DFT results

We ran r²SCAN on Rb2Ni3Se4 in No. 69 and found that its density is 4.90 g cm⁻³, its energy relative to competing phases is -53 meV per atom and its cohesive energy is 3.60 eV per atom. When La2MgZrO6 in No. 14 is calculated with r²SCAN, the optical permittivity ε_opt is 4.39, the lowest optical phonon frequency at Γ is 87 cm^-1, the highest phonon frequency at Γ with the non-analytical term correction is 678 cm^-1 and the mean infrared-active phonon frequency is 175 cm^-1. We ran PBEsol with the coupling to phonons on Y2NbRu3 in No. 194 and found that its γ is 21.56 mJ/(mol K²). We ran HSE on Li2Cu2TiS4 in I-42m and found that its mean atomic volume is 19.2 Å³/atom. When Li7Be4Si3B in P-43m is calculated with r²SCAN, the heat of formation is 0.01 eV per atom. We ran r²SCAN on KI5O12 in C2 and found that its static dielectric constant κ is 19.6. We ran r²SCAN on ScCo2Zn3 in No. 65 and found that its net spin moment is 0.00 μ_B/atom. We ran r²SCAN+U on La7Mo7O30 in No. 148 (remark: the magnetic order is undecided) and found that its net spin moment is 0.07 μ_B/atom. We ran GGA-PBEsol on ZrAl2Si in No. 139 and found that its logarithmically averaged phonon energy ħω_log is 18.9 meV, its clean-limit London penetration depth is 51 nm, its intrinsic coherence length ξ_0 is 193 nm, its relative width of the superconducting gap distribution on the Fermi surface is 86 % and its λ × mean-squared phonon energy is 326 meV². When MgCoRh2 in No. 225 is calculated with r²SCAN, the mean atomic volume is 13.8 Å³/atom. We ran PBEsol with the coupling to phonons on TiTe in No. 129 and found that its γ is 2.79 mJ/(mol K²). We ran r²SCAN+rVV10 on BaZnH in No. 63 and found that its net spin moment is 0.00 μ_B/atom. When CaTi4N5 in R-3m is calculated with anisotropic Eliashberg theory in r²SCAN, the anisotropic Migdal–Eliashberg critical temperature T_c calculated with r²SCAN is 11.4 K. When Ag3TeBr in No. 146 is calculated with r²SCAN with spin-orbit coupling, the r2SCAN Rashba coefficient α_R at the valence band maximum is 0.35 eV Å and the r2SCAN VBM valley splitting is 0.000 meV. When Yb3HgPbH2 in No. 107 is calculated with r²SCAN, the density is 10.89 g cm⁻³, the cohesive energy is 2.72 eV per atom and the DOS at E_F is 0.642 per eV per atom. When tetragonal YNbO4 in No. 88 is calculated with r²SCAN, the density is 5.50 g cm⁻³, the energy relative to competing phases is -110 meV per atom and the cohesive energy is 7.11 eV per atom. In the lab, it shows a density of 5.7 g/cm³ (fergusonite, tetragonal, natural mineral).